Formula	System	Method	Remark	¹³⁹La isotropic hyperfine coupling constant [MHz]	b(¹³⁹La) (A∥ = a_iso + 2b) [MHz]
A-type La2O3	vacancy-Y pair (v_O–Y_La), charge +1, spin 1/2, on the O site with 6 La at a mean 2.73 Å, about Cs symmetry, nucleus: La with 6 O at 2.31 to 2.76 Å, 3.89 Å from the atom with the most spin, mean of 2 alike	DD-PBE0 on HSE06 geometries	the isotropic part lacks core polarization	121	19.9